First-principles data

Crystal & Symmetry & Case & Method & Remark & Result \\
\hline
ordered Ge$_{0.75}$Si$_{1.25}$C & Pm, No. 6 & +0.8% (100) biaxial strain & LDA & - & average DOS within approximately ±0.4 eV of the Fermi level 0.171 states/eV per atom \\
NbPbSi2Ge4 & Pm & - & LDA & - & average DOS within approximately ±0.4 eV of the Fermi level 0.418 states/eV per atom \\
PbSi$_5$Ge$_6$ & P3m1, No. 156 & - & SCAN & - & average DOS within approximately ±0.4 eV of the Fermi level 0.113 states/eV per atom \\
FeSe & Cmme, No. 67 & P = 1 GPa & r2SCAN & - & average DOS within approximately ±0.4 eV of the Fermi level 0.402 states/eV per atom; largest atomic spin magnetic moment 2.629 Bohr magnetons \\
L12 ZnPt$_3$ & Pm-3m, No. 221 & - & PBEsol & - & average DOS within approximately ±0.4 eV of the Fermi level 0.766 states/eV per atom \\
ordered FeSn$_{0.25}$Ge$_{1.75}$ & Amm2, No. 38 & under biaxial strain of +2% in the (100) plane, other dimensions fixed & PBE & - & average DOS within approximately ±0.4 eV of the Fermi level 0.532 states/eV per atom; spin polarization near the Fermi level -21.91 %; largest atomic spin magnetic moment 1.400 Bohr magnetons \\
TiMn$_2$ Laves phase & - & - & LAK & - & average DOS within approximately ±0.4 eV of the Fermi level 1.117 states/eV per atom \\
TaReS3Se & P3m1 & - & LDA & - & average DOS within approximately ±0.4 eV of the Fermi level 0.648 states/eV per atom; largest atomic spin magnetic moment 0.000 Bohr magnetons \\
Co$_4$NiSi$_{10}$ & Immm, No. 71 & under +3.6% shear between [100] and [001] & PBEsol & - & average DOS within approximately ±0.4 eV of the Fermi level 0.279 states/eV per atom; strain energy per atom 2.560 meV per atom; shear component of the stress tensor 1.841 GPa \\
CoNi$_3$Si$_8$ & Cmmm, No. 65 & under +4.5% shear between [100] and [001] & r2SCAN & - & average DOS within approximately ±0.4 eV of the Fermi level 0.163 states/eV per atom; strain energy per atom 4.873 meV per atom; shear component of the stress tensor 2.540 GPa \\
NbWSe$_2$Te$_2$ & P3m1, No. 156 & - & PBE+D3(BJ) & doubtful & average DOS within approximately ±0.4 eV of the Fermi level 0.478 states/eV per atom \\
Ti$_5$Si$_3$ & P6$_3$/mcm, No. 193 & - & PBE & - & average DOS within approximately ±0.4 eV of the Fermi level 0.686 states/eV per atom \\
TaNbCN & R-3m, No. 166 & ordered, space group R-3m, 12% unlike pairs & LDA & - & average DOS within approximately ±0.4 eV of the Fermi level 0.307 states/eV per atom \\
WMo$_2$N$_3$ & P-6m2, No. 187 & - & LDA & - & average DOS within approximately ±0.4 eV of the Fermi level 0.452 states/eV per atom \\
Zr2SSe2Te & P3m1 & on the lattice of Mo2SSe2Te & r2SCAN+D3(BJ) & doubtful & average DOS within approximately ±0.4 eV of the Fermi level 0.551 states/eV per atom \\
ZrTaNb$_4$N$_6$ & P3m1, No. 156 & P = 10 GPa & PBE & - & average DOS within approximately ±0.4 eV of the Fermi level 0.432 states/eV per atom \\
MgCd2CoO4 & Cm & -4.5% uniaxial strain along [001] & PBEsol & - & average DOS within approximately ±0.4 eV of the Fermi level 0.329 states/eV per atom; largest atomic spin magnetic moment 2.207 Bohr magnetons; strain energy per atom 6.296 meV per atom; uniaxial normal stress (compression negative) -2.759 GPa \\
AgS$_4$Cl & I4$_1$/amd, No. 141 & - & PBEsol & doubtful: the cell's symmetry or starting geometry may have kept it from a lower structure & average DOS within approximately ±0.4 eV of the Fermi level 0.715 states/eV per atom \\
CdCuAl$_4$O$_8$ & F-43m, No. 216 & +1% (001) biaxial strain & vdW-DF & - & average DOS within approximately ±0.4 eV of the Fermi level 0.247 states/eV per atom; spin polarization near the Fermi level -71.45 %; largest atomic spin magnetic moment 0.583 Bohr magnetons \\
MoNb$_2$N$_3$ & P-62m, No. 189 & - & PBE & - & average DOS within approximately ±0.4 eV of the Fermi level 0.358 states/eV per atom \\
HfWTi2O8 & Cmm2 & - & PBEsol & - & average DOS within approximately ±0.4 eV of the Fermi level 0.416 states/eV per atom; spin polarization near the Fermi level 28.94 %; largest atomic spin magnetic moment 0.328 Bohr magnetons \\
TaNbW$_2$O$_8$ & Pm, No. 6 & uniaxial strain ε = +3% along [001] & revPBE & - & average DOS within approximately ±0.4 eV of the Fermi level 0.386 states/eV per atom \\
HfTi$_3$Nb$_2$N$_6$ & P3m1, No. 156 & P = 4 GPa & RPBE & - & average DOS within approximately ±0.4 eV of the Fermi level 0.416 states/eV per atom \\
RuIr$_2$NbO$_8$ & Cmm2, No. 35 & uniaxial strain ε = +1.6% along [001] & vdW-DF-cx & - & average DOS within approximately ±0.4 eV of the Fermi level 0.443 states/eV per atom; largest atomic spin magnetic moment 0.002 Bohr magnetons \\